Calculated properties

TiNbO4 [Pmma], (100) surface, 7.8 Å film
functional: DFT-LDA
remark: doubtful
work function: 4.28 eV